DFT results

pristine Mo(110), reaction [C4H9O3P]H* + Ru(EtCp)2 → [C4H9O3P]Ru(EtCp)* + EtCpH (Ru(EtCp)2 = bis(ethylcyclopentadienyl)ruthenium) at a full inhibitor layer of butylphosphonic acid (bound by BuPO3H2 → PC4H10O3* + ½ H2; 5.9 per nm²), at a gas pressure of 10 Pa, in a 1.54 nm² simulation cell
functional: transition-state theory on r²SCAN+rVV10
remark: not checked against measurements; a structure isn't fully relaxed; from a constrained structure, not a true saddle; the final products' energy is unknown; with estimated vibrations
log10 of the site-normalised net rate (s⁻¹) at 150 °C, parallel reactions not considered: -91.8
log10 of the site-normalised net rate (s⁻¹) at 250 °C, parallel reactions not considered: -74.5
log10 of the site-normalised net rate (s⁻¹) at 350 °C, parallel reactions not considered: -62.8

amorphous SiO2 with 4.1 OH per nm², reaction O-H* + Ru(EtCp)2 → O-Ru(EtCp)* + EtCpH (Ru(EtCp)2 = bis(ethylcyclopentadienyl)ruthenium) at a full inhibitor layer of methanesulfonic acid (bound by MeSO3H + OH* → CH3SO3* + H2O; 3.4 per nm²), 1.45 nm² cell, gas at 10 Pa
functional: transition-state theory on optB88-vdW//r²SCAN+rVV10
remark: not checked against measurements; a spectator ligand has slipped on or left its metal; one patch of a glass that a learned potential made; the slab has a lower form; with estimated vibrations
log10 of the site-normalised net rate (s⁻¹) at 150 °C, parallel reactions not considered: -32.7
log10 of the site-normalised net rate (s⁻¹) at 250 °C, parallel reactions not considered: -27.0
log10 of the site-normalised net rate (s⁻¹) at 350 °C, parallel reactions not considered: -23.1

amorphous Al2O3 with 7.2 OH/nm², reaction [C5HF6O2]* + Mo(CO)6 → [C5HF6O2]Mo(CO)5* + CO at a full inhibitor layer of hexafluoroacetylacetone (enol) (bound by Hhfac + OH* → C5HO2F6* + H2O; 2.7 per nm²), less one molecule per cell,, at a gas pressure of 10 Pa, in a 1.11 nm² simulation cell
functional: transition-state theory on r²SCAN+rVV10
remark: not checked against measurements; one patch of a glass that a learned potential made; the slab has a lower form; with estimated vibrations
log10 of the site-normalised net rate (s⁻¹) at 150 °C, parallel reactions not considered: -15.1
log10 of the site-normalised net rate (s⁻¹) at 250 °C, parallel reactions not considered: -12.2
log10 of the site-normalised net rate (s⁻¹) at 350 °C, parallel reactions not considered: -10.3

bare Ru(0001), reaction Ta(NMe2)5 → C10H29N5Ta* + H* (by C-H scission; Ta(NMe2)5 = pentakis(dimethylamido)tantalum) at a full inhibitor layer of butanethiol (bound by BuSH → C4H9S* + ½ H2; 5.7 per nm²), 1.57 nm² cell, gas at 10 Pa
functional: transition-state theory on rev-vdW-DF2//r²SCAN+rVV10
remark: not checked against measurements; a surface atom is drawn up, over an unknown barrier; from a constrained structure, not a true saddle; the final products' energy is unknown; with estimated vibrations
log10 of the site-normalised net rate (s⁻¹) at 150 °C, parallel reactions not considered: -76.6
log10 of the site-normalised net rate (s⁻¹) at 250 °C, parallel reactions not considered: -63.2
log10 of the site-normalised net rate (s⁻¹) at 350 °C, parallel reactions not considered: -54.0

amorphous Si3N4 with 4.3×10¹⁴ cm⁻² NH2 and 4.3×10¹⁴ cm⁻² NH, reaction [C11H19O2]* + Hf(NMe2)4 → NMe2* + [C11H19O2]Hf(NMe2)3 (Hf(NMe2)4 = tetrakis(dimethylamido)hafnium) at a full inhibitor layer of 2,2,6,6-tetramethyl-3,5-heptanedione (enol) (bound by Hthd + NH2* → C11H19O2* + NH3; 1.7 per nm²), less one molecule per cell,, at a gas pressure of 10 Pa, in a 1.16 nm² simulation cell
functional: transition-state theory on HSE06-D3(BJ)//r²SCAN+rVV10
remark: not checked against measurements; from a constrained structure, not a true saddle; its edge-sharing tetrahedra may be unusually reactive; one patch of a glass that a learned potential made; other bonds change too; the final products' energy is unknown; the reference layer relaxed to a lower form; the slab has a lower form; with estimated vibrations
log10 of the site-normalised net rate (s⁻¹) at 150 °C, parallel reactions not considered: -61.0
log10 of the site-normalised net rate (s⁻¹) at 250 °C, parallel reactions not considered: -50.8
log10 of the site-normalised net rate (s⁻¹) at 350 °C, parallel reactions not considered: -43.9

amorphous HfO2 with 6.7 OH/nm², reaction O-[C6H15Si]* + HfCp(NMe2)3 → O-Hf(C5H5)(NMe2)2* + [C6H15Si]NMe2 (HfCp(NMe2)3 = (cyclopentadienyl)tris(dimethylamido)hafnium) at a full inhibitor layer of butyl(dimethylamino)dimethylsilane (bound by SiMe2(nBu)(NMe2) + H* → SiC6H15* + C2H7N; 2.5 per nm²), at a gas pressure of 10 Pa, in a 1.19 nm² simulation cell
functional: transition-state theory on rev-vdW-DF2//r²SCAN+rVV10
remark: not checked against measurements; from a constrained structure, not a true saddle; one patch of a glass that a learned potential made; the final products' energy is unknown; with estimated vibrations
log10 of the site-normalised net rate (s⁻¹) at 150 °C, parallel reactions not considered: -53.3
log10 of the site-normalised net rate (s⁻¹) at 250 °C, parallel reactions not considered: -44.5
log10 of the site-normalised net rate (s⁻¹) at 350 °C, parallel reactions not considered: -38.5

pristine W(110), reaction [I]* + Hf(NMe2)4 → NMe2* + [I]Hf(NMe2)3 (Hf(NMe2)4 = tetrakis(dimethylamido)hafnium) at a full inhibitor layer of iodoethane (bound by EtI → C2H4* + I* + ½ H2; 2.7 per nm²), at a gas pressure of 10 Pa, in a 1.48 nm² simulation cell
functional: transition-state theory on r²SCAN+rVV10
remark: not checked against measurements; an unconfirmed saddle; the separated products may be too high; with estimated vibrations
log10 of the site-normalised net rate (s⁻¹) at 150 °C, parallel reactions not considered: -15.7
log10 of the site-normalised net rate (s⁻¹) at 250 °C, parallel reactions not considered: -14.0
log10 of the site-normalised net rate (s⁻¹) at 350 °C, parallel reactions not considered: -12.8

pristine Cu(111), reaction MeSH → CH3S* + H* (by C-H scission; MeSH = methanethiol), at a gas pressure of 10 Pa, in a 0.88 nm² simulation cell
functional: transition-state theory on r²SCAN+rVV10
remark: this method missed its lab check on sticking probabilities; assumes that the H is carried off; with estimated vibrations
log10 of the site-normalised net rate (s⁻¹) at 150 °C, parallel reactions not considered: -5.1
log10 of the site-normalised net rate (s⁻¹) at 250 °C, parallel reactions not considered: -3.9
log10 of the site-normalised net rate (s⁻¹) at 350 °C, parallel reactions not considered: -3.0
log10 of the site-normalised net rate (s⁻¹) at 450 °C, parallel reactions not considered: -2.4

clean TiN(100), reaction [C5H4N]* + Ru(chd)(CO)3 → [C5H4N]Ru(chd)(CO)2* + CO (Ru(chd)(CO)3 = tricarbonyl(1,3-cyclohexadiene)ruthenium) at a full inhibitor layer of pyridine (bound by pyridine → C5H4N* + ½ H2; 4.5 per nm²), at a gas pressure of 10 Pa, in a 1.78 nm² simulation cell
functional: transition-state theory on rev-vdW-DF2//r²SCAN+rVV10
remark: not checked against measurements; from a constrained structure, not a true saddle; its electronic state is in doubt; the final products' energy is unknown; with estimated vibrations
log10 of the site-normalised net rate (s⁻¹) at 150 °C, parallel reactions not considered: -75.8
log10 of the site-normalised net rate (s⁻¹) at 250 °C, parallel reactions not considered: -61.9
log10 of the site-normalised net rate (s⁻¹) at 350 °C, parallel reactions not considered: -52.4